monoclinic AgGa₃As₂Se₂ [#5]; r²SCAN; atomic volume 23.9 A^3/atom
BaTa8O14 [Pbam]; r²SCAN; r2SCAN phonon thermal conductivity in the a direction at 300 K from Boltzmann transport theory 7.18 W/(m·K); b-axis lattice thermal conductivity at 300 K from the Boltzmann transport equation with r2SCAN 9.80 W/(m·K); lattice contribution to the c-axis thermal conductivity at 300 K from Boltzmann transport theory at the r2SCAN level 11.63 W/(m·K); Λ_50 at 300 K (phonon BTE, r2SCAN) 98.6 nm; isotropic average of the lattice thermal conductivity tensor at 300 K without isotopic disorder (phonon Boltzmann equation, r2SCAN meta-GGA) 9.60 W/(m·K); Γ_4ph/Γ_total of heat-carrying phonons at 300 K (r2SCAN, BTE) 2.6 %
orthorhombic Sc₄GeS₂ [#63]; r²SCAN; atomic volume 19.4 A^3/atom
Ba2ZnAs2 [Ibam]; perturbation theory (r2SCAN); clamped-ion permittivity ε_∞ used for AMSET transport calculations 9.0